Calculated properties

Crystal	Symmetry	System	Theory	Result
(100)-oriented ordered In0.6Ga0.4P surface	I-4m2	film thickness 6.0 Å	sX-LDA	ionization energy 5.54 eV
(11-20)-oriented Bi2Sb2Te3 surface	R-3m	film thickness 10.9 Å	PBEsol	surface energy 0.46 J/m²